{"formula": "atomic O adsorbed on TiN(111), with a full layer of O in the places of the next N, and H on one O in three", "case": "coverage 1.08 per nm²", "xc": "vdW-DF2", "remark": "an idealized termination; a bond of the surface opens", "shortest bond from adsorbate O to surface Ti [Å]": 1.85}